{"compound": "Cl-covered Ge(001)-2×1", "system": "neutral Bi atom on Ge's site, cell cross-section 1.28 nm² parallel to the surface", "method": "r2SCAN+rVV10", "remark": "this method missed its lab check", "segregation energy from the ninth atomic layer to the top atomic layer, with that site's Cl gone to the gas as ½ Cl2 (negative if favourable) [eV]": -0.38}